DFT results

1. reaction Ru(Me-amd)2* → Ru(Me-amd)* + Me-amd* on Ru(10-15), Me-amd: N,N'-dimethylacetamidinate: rev-vdW-DF2 (remark: this method puts whole depositions too far uphill) reaction energy with each species adsorbed separately -0.38 eV